DFT results

| Compound | Symmetry | Case | Theory | Result | experimental value |
|---|---|---|---|---|---|
| CaCrO3 | Pm-3m | at 2.5 GPa | PBEsol | cell parameter a 3.714 Å; ρ 4.540 g cm⁻³; mean NN distance 2.011 Å; mean Cr-site bond distance (CN = 6) 1.857 Å | - |
| GeSi2C2Sn | P3m1 | - | PBEsol | cell parameter a 3.492 Å; unit-cell parameter c 17.61 Å; ρ 4.849 g cm⁻³; mean NN distance 2.074 Å | - |
| rhombohedral lead zirconium titanium oxide (Pb5Zr3Ti2O15) | No. 160 | -2.4% isotropic strain within the (0001) plane | PBE | cell parameter a 5.673 Å; unit-cell parameter c 36.95 Å; ρ 7.961 g cm⁻³; mean NN distance 2.071 Å; shortest O nearest-neighbour distance 1.870 Å; longest O–X distance (X = first-shell neighbor) 2.481 Å | - |
| hexagonal Laves phase Os2Zr | - | external pressure of 3 GPa | r²SCAN | cell parameter a 5.183 Å; unit-cell parameter c 8.549 Å; ρ 15.75 g cm⁻³; mean NN distance 2.699 Å; shortest Os nearest-neighbour distance 2.501 Å; longest Os–X distance (X = first-shell neighbor) 3.071 Å | Os2Zr (MgZn2 type (C14), P63/mmc) at ambient pressure: a = 5.189, c = 8.526 Å |
| NaMnSb4 | Pnma | - | PBE | cell parameter a 10.31 Å; cell length b 4.095 Å; unit-cell parameter c 16.01 Å | - |
| orthorhombic potassium bismuth zirconium oxide (KBiZr2O6) | No. 25 | external pressure of 7.5 GPa | PBEsol | cell parameter a 4.021 Å; cell length b 8.201 Å; unit-cell parameter c 4.127 Å; ρ 6.423 g cm⁻³; mean NN distance 2.118 Å; mean Zr-site bond distance (CN = 6) 2.066 Å | - |
| orthorhombic W2CoNi intermetallic | No. 47 | +1.5% isotropic strain within the (001) plane | PBE | cell parameter a 2.710 Å; cell length b 3.789 Å; unit-cell parameter c 5.284 Å; ρ 14.86 g cm⁻³; mean NN distance 2.630 Å; shortest Co nearest-neighbour distance 2.642 Å | - |
| trigonal LiNaOS | No. 156 | - | PBE | cell parameter a 4.051 Å; unit-cell parameter c 9.643 Å; ρ 1.890 g cm⁻³; mean NN distance 2.034 Å | - |
| 3R-MoS2 | R3m | +1% biaxial strain in the (0001) plane | PBE+D3(BJ) | cell parameter a 3.183 Å; unit-cell parameter c 17.87 Å; ρ 5.086 g cm⁻³; mean NN distance 2.406 Å; shortest S nearest-neighbour distance 2.405 Å; longest S–X distance (X = first-shell neighbor) 2.406 Å | unstrained MoS2 (3R, R3m): density 5.0098 g/cm³ (single crystal); unstrained MoS2 (3R-MoS2 type, R3m): a = 3.166 Å |
| trigonal ordered GaTe0.5Se0.5 | No. 164 | +1.5% axial strain in the [1-100] direction | PBE+D3(BJ) | cell parameter a 3.975 Å; unit-cell parameter c 16.20 Å; ρ 5.231 g cm⁻³; mean NN distance 2.519 Å; shortest Se nearest-neighbour distance 2.529 Å; longest Se–X distance (X = first-shell neighbor) 2.544 Å | - |
| fluorite-type Al2Au | - | -1% axial strain in the [111] direction | r²SCAN | cell parameter a 6.001 Å; ρ 7.712 g cm⁻³; mean NN distance 2.590 Å; shortest Al nearest-neighbour distance 2.590 Å; longest Al–X distance (X = first-shell neighbor) 2.602 Å; average lateral strain 0.281 % | unstrained Al2Au (C1, Fm-3m): density 7.5 g/cm³; unstrained Al2Au (fluorite, Fm-3m): a = 6 Å (298 K) |
| monoclinic ordered NiSi0.25Ge0.75 | No. 6 | +1% isotropic strain within the (010) plane | PBE | cell parameter a 5.408 Å; cell length b 3.401 Å; unit-cell parameter c 5.858 Å; ρ 7.409 g cm⁻³; mean NN distance 2.345 Å; shortest Si nearest-neighbour distance 2.286 Å | - |